- O vacancy plus added NH near the interface between amorphous SiO₂ and the amorphous InGaZnO₄ beneath it, 2.2 angstroms inside the InGaZnO₄ (amorphous) from interface 1: HISS (remark: one site in one model; a metastable level in HSE06; the passivant doesn't stay bonded at the defect; the defect moves or rebonds away from this site; includes a wider rearrangement of the stack; an unsure charge correction; the same calculation in HSE06 missed its lab check) transition level above valence band of amorphous InGaZnO4 (+5/+4) 2.04 eV, transition level above valence band of amorphous InGaZnO4 (+4/+3) 2.44 eV